First-principles data

Within transition-state theory on optB88-vdW//r2SCAN+rVV10, tricarbonyl(trimethylenemethane)ruthenium adsorbed on a full inhibitor layer of butyl(dimethylamino)dimethylsilane (bound by SiMe2(nBu)(NMe2) + H* → SiC6H15* + C2H7N; 0.7 per nm²) on methylated a-SiO2 (SiOCH model) with 2.8 Si-CH3 and 1.4 OH per nm² (1.45 nm² periodic slab model) (remark: not checked against measurements; one patch of a glass that a learned potential made; the slab may have a lower form; with estimated vibrations) is found to have an activation energy for molecular desorption from the Arrhenius equation at 250 °C of 0.72 eV, a decadic logarithm of the molecular desorption rate constant in s⁻¹ at 150 °C of 9.0, a decadic logarithm of the molecular desorption rate constant in s⁻¹ at 250 °C of 10.7 and a decadic logarithm of the molecular desorption rate constant in s⁻¹ at 350 °C of 11.7.
Within HISS, a regular Hf-O bond near the interface of amorphous HfO2 on amorphous InGa3Zn2O8 (3.0 Å into the amorphous HfO2 from interface 1, total charge 0, reaction: Hf-O + H2 → Hf-H + H-O) (remark: one path at one site in one model; the products have a lower arrangement; not checked against measurements) is found to have an energy of the transition state relative to the final state of 0.38 eV.
Within DFT (r2SCAN), W on Zr's site in monoclinic ZrO2 (space group P21/c) (charge +2, atom: O with 1 W at 1.87 Å and 2 Zr at 2.23 to 2.29 Å, 1.9 Å from the defect) is found to have a net Bader charge on O in the ground state of -1.15 e and a defect-induced change in the Bader charge on oxygen of 0.15 e.
face-centered cubic Au (grain-boundary-free, perfectly rough surfaces (p = 0), orientationally averaged) was studied in PBEsol + a Boltzmann size-effect model (remark: not checked against measurements), where its electrical resistivity at T = 295 K for a square cross-section interconnect line with 5 nm width equals 18.6 micro-ohm cm, its electrical resistivity at T = 295 K for a square cross-section interconnect line with 10 nm width equals 10.5 micro-ohm cm, its electrical resistivity at T = 295 K for a square cross-section interconnect line with 20 nm width equals 6.41 micro-ohm cm and its electrical resistivity at T = 295 K for a square cross-section interconnect line with 50 nm width equals 3.91 micro-ohm cm.
The reaction [CH3O3S]* + Hf(NMe2)4 → NMe2* + [CH3O3S]Hf(NMe2)3* (Hf(NMe2)4 = tetrakis(dimethylamido)hafnium) at a full inhibitor layer of methanesulfonic acid (bound by MeSO3H + OH* → CH3SO3* + H2O; 4.2 per nm²), less one molecule per cell, on amorphous HfO2 with 6.7 OH/nm² (in-plane cell area 1.19 nm², pressure of the gas 10 Pa) was studied in transition-state theory on ωB97M-V//r2SCAN+rVV10 (remark: not checked against measurements; from a constrained structure, not a true saddle; in the adsorbed product the ligand only bridges to the surface; one patch of a glass that a learned potential made; the product can fall back, so it assumes a further step that takes 1 s; the reference layer relaxed to a lower form; with estimated vibrations), where its base-10 logarithm of the per-site net rate in s⁻¹ at 150 °C, assuming no competing reactions equals -11.8, its base-10 logarithm of the per-site net rate in s⁻¹ at 250 °C, assuming no competing reactions equals -13.5 and its base-10 logarithm of the per-site net rate in s⁻¹ at 350 °C, assuming no competing reactions equals -14.7.
Within HSE06 on r2SCAN geometries, a Zn atom (bonded to 4 O; 3.30 Å from the defect) at interstitial H (charge +1; as a hydroxyl; nearest metals In at 2.5 Å, Zn at 2.5 Å, Zn at 2.5 Å, Zn at 2.7 Å and In at 2.8 Å) in amorphous In-Ga-Zn oxide (In:Ga:Zn = 1:1:4) (remark: such values missed their lab check; a learned potential made the glass; includes a lasting rearrangement of the glass) is found to have a ⁶⁷Zn quadrupole coupling C_Q (eQV_zz/h) of 27.6 MHz.
the Be–Ir pair (neutral atoms, isolated) (classical trajectories on the repulsive branch of the lowest potential curve found, at the stated c.m. energy) was studied in scalar-relativistic PBE0 (remark: not checked against measurements), where its momentum-transfer cross section at 100 eV equals 2.34 Å², its momentum-transfer cross section at 300 eV equals 1.34 Å², its momentum-transfer cross section at 1000 eV equals 0.636 Å² and its momentum-transfer cross section at 3000 eV equals 0.282 Å².
the 180° domain wall on (100) in tetragonal BaTiO3 (at -1.5% biaxial strain across the polar axis) was studied in r2SCAN+rVV10 (remark: this method missed its lab check), where its 2ξ from tanh fit of the wall profile equals 2.2 angstrom.
H incorporated on the O sublattice (H_{O}) in beta-Ga2O3 (space group C2/m, monoclinic) (3-coordinated O site next to two Ga_tet, net charge +1, free-carrier scattering not included, orientational average) was studied in r2SCAN + T-matrix and Boltzmann transport (remark: this method missed its lab check on dopants that give free carriers; the defect's scattering is probably a little low), where its lattice contribution to the thermal conductivity at 300 K with 1 × 10¹⁷ defects per cm³ equals 18.7 W/mK, its k_L (300 K, defect conc. 1e18 cm⁻³) equals 18.7 W/mK, its lattice thermal conductivity (LTC) with 1 × 10^19 defects/cm^3 at T = 300 K equals 18.5 W/mK, its lattice heat conductivity for 1 × 10²⁰ defects per cubic centimetre at 300 K equals 16.9 W/mK and its lattice part of the thermal conductivity at 300 K with 1 × 10²¹ defects per cm³ equals 11.8 W/mK.
Al-doped polar orthorhombic HfO2 (Pca2₁) with Al on 6.25% of cation sites and charge-compensating vacancies on 1.56% of O sites (ε = 0% (biaxial), (001) film, Hf30Al2O63 SQS supercell, uniform P reversal, oxygen moving across the cation planes via a Pbcm structure) was studied in r2SCAN+rVV10 (remark: not checked against measurements), where its activation barrier for ferroelectric switching equals 159.1 meV per formula unit, its energy of the polarization-reversed state with respect to the starting state, for a fixed dopant arrangement equals 13.9 meV per formula unit and its spontaneous polarization P_s (half the switched charge along c) equals 72.4 μC/cm².
A Zn atom (neighbours O at 1.90, 1.96, 1.98, 2.11 and 2.30 Å; nearest metal Ga at 2.70 Å; 5.19 Å from the defect) at an O vacancy (charge +1; the missing O was bonded to 1 In, 1 Ga and 1 Zn; nearest metals Ga at 1.7 Å, In at 2.0 Å, Zn at 2.5 Å, Ga at 3.2 Å and Ga at 3.5 Å) in amorphous phase of In-Ga-Zn-O with 1:4:1 cation stoichiometry was studied in LAK on r2SCAN geometries (remark: a learned potential made the glass; this form is never the stable one in HSE06), where its s-orbital spin population in the atom's PAW sphere equals 0.002 electrons, its on-site p spin magnetisation within the PAW radius equals 0.002 electrons and its atomic d spin population ρ_d within the PAW radius equals 0.003 electrons.
S vacancy in freestanding monolayer 1T-PtS2 was studied in r2SCAN+rVV10 (remark: not checked against measurements), where its formation energy in the 0 charge state from α-S equals 2.02 eV, its neutral-state formation energy at the Pt-rich chemical potential limit equals 1.47 eV and its neutral-state formation energy at the S-rich chemical potential limit equals 2.02 eV.
Within PBEsol on HSE06 geometries, a substitutional Mg dopant (Mg_{Si}) in c-Si (charge 0, spin 1, about C3v symmetry, nucleus: Si with 4 Si at 2.34 to 2.36 Å, 3.69 Å from the atom with the most spin, mean of 3 alike) (remark: the isotropic part lacks core polarization) is found to have a Fermi-contact hyperfine coupling a for silicon-29 of -5.47 MHz and a b(²⁹Si) (A∥ = a + 2b) of -1.69 MHz.
Within LAK on r2SCAN geometries, an O atom (bonded to 1 In and 2 Ga; 3.09 Å from the defect) at interstitial H (charge -1; as a hydroxyl; nearest metals Ga at 2.5 Å, Zn at 2.7 Å, In at 2.8 Å, In at 3.1 Å and In at 3.1 Å) in low-density a-InGaZnO4 (ρ = 4.75 g/cm³) (remark: such values missed their lab check; a learned potential made the glass; metals trap two of the electrons, and in HSE06 such forms are almost never as stable as charge +1; includes a lasting rearrangement of the glass) is found to have a C_Q(¹⁷O) of 5.57 MHz.
Within ωB97M-V//ωB97X-D3(BJ), the gas-phase dissociation ZnEt(OMe)⁻ → Zn(OMe) + C2H5⁻ (remark: not checked against measurements; the ion is at best metastable) is found to have a dissociation energy at 0 K of 3.07 eV.
Within PBE0-D3(BJ)//ωB97X-D3(BJ), the gas-phase dissociative ionization e⁻ + IrCp(CO)(N2) → IrCp(N2) + CO⁺ + 2 e⁻ (remark: not checked against measurements) is found to have a thermodynamic energy threshold E_thr at 0 K of 16.91 eV.